Calculated properties

[hybrid DFT (HSE06)] Ba2SbI in R-3m: calculated E_g (direct) = 1.60 eV